First-principles data

- gaseous SiH(NEt2), name: (diethylamido)hydridosilicon: binary-encounter-Bethe (BEB) theory on Hartree-Fock orbitals with an ωB97M-V threshold (remark: not checked against measurements) total ionization cross section at an incident electron energy of 70 eV 16.5 Å², total ionization cross section at an incident electron energy of 100 eV 15.9 Å², total ionization cross section at an incident electron energy of 200 eV 12.4 Å², total ionization cross section at an incident electron energy of 500 eV 7.17 Å², total ionization cross section at an incident electron energy of 1000 eV 4.32 Å²
- gas-phase ion-pair formation e⁻ + Hf(NMe2)(OEt) → Hf(NMe2)⁺ + OEt⁻ + e⁻: PBE0-D3(BJ)//ωB97X-D3(BJ) (remark: not checked against measurements) Eth (thermochemical, 0 K) 9.39 eV
- gas-phase dissociation AcOMe → CH3CO + OCH3, parent molecule: methyl acetate: CCSD(T)//ωB97X-D3(BJ) (remark: not checked against measurements) dissociation energy at 0 K 4.27 eV
- single As dopant replacing a host atom 2.4 Å under the Al(111) surface: RPBE on rescaled rev-vdW-DF2 geometries (remark: the same calculation in rev-vdW-DF2 missed its lab check on pure metals) formation energy of substitutional As at the Al site relative to AsH3(g) − 3/2 H2(g) and Al(s) 0.08 eV, solute segregation energy (zero at the corresponding site 4.7 Å deep, negative where this site is more stable) -0.08 eV
- TiO2(101) (anatase, clean surface), ordered monolayer of the carboxylic acid C7H6O2 (R-COOH → RCOO* + H*, R = phenyl, H* on a surface anion), 3.45 × 10¹⁴ molecules/cm², 2 per cell: rev-vdW-DF2 mean number of surface anchoring bonds 1.5 per molecule, mean bond length between adsorbate O and surface Ti 2.02 Å
- gas-phase electron-impact dissociative ionization e + HNC → CN⁺ + H + 2e, parent molecule: hydrogen isocyanide: PBE0-D3(BJ)//ωB97X-D3(BJ) Eth (thermochemical, 0 K) 18.74 eV
- 4H-SiC [#186], N_C–C_Si pair, 4H polytype, charge +1, on the Si site with 4 C at 1.88 to 1.89 Å and the C site with 4 Si at 1.88 to 1.90 Å, atom: N with 3 Si at 1.78 Å, part of the defect: PBEsol ΔSCF on r2SCAN geometries (remark: such values missed their lab check) ΔEB(N 1s) relative to N_C (q = +1) -1.51 eV
- reaction Ir(EtCp)(chd)* → Ir(cyclo[C(CHCH3)CHCHCHCH])(chd)* + H* on Ir(111), chd: 1,3-cyclohexadiene: optB88-vdW//rev-vdW-DF2 (remark: this method puts whole depositions too far uphill) reaction energy for separately adsorbed reactants and products -2.77 eV